Simulation summary

rhombohedral Al3La (#166) by LDA → DOS within ~0.4 eV of EF 0.404 states/eV per atom